{"compound": "BeSe", "space_group": "P4/nmm, #129", "system": "I_Se, substituted fraction x = 1/16", "method": "r2SCAN-L", "calculated largest energy gap near the Fermi level [eV]": 2.878, "calculated electronic gap between occupied and empty levels [eV]": 0.000, "measured": "undoped BeSe (F-43m): band gap 4.0 eV"}
{"compound": "ordered Rb₀.₅K₀.₅C", "space_group": "Pnma, #62", "system": "Ba_Rb, substituted fraction x = 1/8", "method": "PBEsol", "calculated largest energy gap near the Fermi level [eV]": 3.057, "calculated electronic gap between occupied and empty levels [eV]": 0.021}
{"compound": "K₄BaU₃O₁₂", "space_group": "Im3̄m, #229", "system": "uranium-site vanadium, substituted fraction x = 1/6", "method": "HSE06", "calculated largest energy gap near the Fermi level [eV]": 2.360, "calculated electronic gap between occupied and empty levels [eV]": 0.000, "net magnetic moment of the simulation cell (spin only) [Bohr magnetons]": 1, "maximum local spin moment [Bohr magnetons]": 0.173}
{"compound": "SrMg5P4", "space_group": "P-3m1", "system": "neutral Sr interstitial, 40-atom cell", "method": "r2SCAN", "calculated largest energy gap near the Fermi level [eV]": 1.456, "calculated electronic gap between occupied and empty levels [eV]": 0.000}
{"compound": "Cs2U2O7", "space_group": "C2/m", "method": "RS-DDH", "calculated largest energy gap near the Fermi level [eV]": 4.443, "calculated electronic gap between occupied and empty levels [eV]": 4.443}
{"compound": "SbS2", "system": "Se substituting for S (next to 1 Sb) in a sheet, 1 in 20", "method": "HSE03", "remark": "doubtful: the cells may differ in a second way, such as a distortion that only some of them made, so their differences needn't come from the stated change", "calculated largest energy gap near the Fermi level [eV]": 2.056, "calculated electronic gap between occupied and empty levels [eV]": 2.056}
{"compound": "Ge9Si", "space_group": "I-4", "system": "neutral H interstitial, 40-atom cell", "method": "r2SCAN", "calculated largest energy gap near the Fermi level [eV]": 0.405, "calculated electronic gap between occupied and empty levels [eV]": 0.000}
{"compound": "AgBiSF₂", "space_group": "Cmcm, #63", "method": "PBEsol", "calculated largest energy gap near the Fermi level [eV]": 2.153, "calculated electronic gap between occupied and empty levels [eV]": 2.153}
{"compound": "VAl₄O₇", "space_group": "Cmcm, #63", "method": "mBEEF", "calculated largest energy gap near the Fermi level [eV]": 1.114, "calculated electronic gap between occupied and empty levels [eV]": 1.114}
{"compound": "Pb₅SnS₄Se₂", "space_group": "Pm, #6", "system": "neutral V_Pb (site 1 of 5), 24 atoms per supercell", "method": "optB88-vdW", "calculated largest energy gap near the Fermi level [eV]": 0.322, "calculated electronic gap between occupied and empty levels [eV]": 0.000}
{"compound": "ordered Ga₀.₆₂₅Al₀.₃₇₅P", "space_group": "Cm, #8", "system": "S_P (site 4 of 8), substituted fraction x = 1/16", "method": "HSE06", "calculated largest energy gap near the Fermi level [eV]": 1.926, "calculated electronic gap between occupied and empty levels [eV]": 0.000}
{"compound": "Ba2HfSe4", "space_group": "P21/m", "system": "Na substituting for Ba (site 2 of 2), 25% Na", "method": "HSE06", "calculated largest energy gap near the Fermi level [eV]": 2.033, "calculated electronic gap between occupied and empty levels [eV]": 0.000}
{"compound": "SnGe₇Se₃Te₅", "space_group": "Pm, #6", "system": "neutral Ge_Se (site 1 of 3), 32 atoms per supercell", "method": "HSE06", "calculated largest energy gap near the Fermi level [eV]": 0.212, "calculated electronic gap between occupied and empty levels [eV]": 0.000}
{"compound": "RaFAt", "space_group": "P4/nmm", "system": "O substituting for F, 1 in 8", "method": "HSE06", "calculated largest energy gap near the Fermi level [eV]": 2.554, "calculated electronic gap between occupied and empty levels [eV]": 1.203, "net magnetic moment of the simulation cell (spin only) [Bohr magnetons]": 1, "maximum local spin moment [Bohr magnetons]": 0.861}
{"compound": "ordered Cd₀.₂₅Zn₀.₇₅Te", "space_group": "R3m, #160", "method": "DD-r2SCANH", "calculated largest energy gap near the Fermi level [eV]": 2.089, "calculated electronic gap between occupied and empty levels [eV]": 2.089}
{"compound": "AuAgS₄", "space_group": "P2/c, #13", "system": "neutral Ag_Au, 24 atoms per supercell", "method": "DD-r2SCANH", "remark": "doubtful", "calculated largest energy gap near the Fermi level [eV]": 0.430}